Within HSE06, La4InGa3O12 (space group #2) is found to have a mean bond length at the Ga site for 6-fold coordination of 2.006 Å.

Within HSE06, SrInGaO4 (space group Imma) is found to have a mean bond length at the Ga site for 6-fold coordination of 2.051 Å.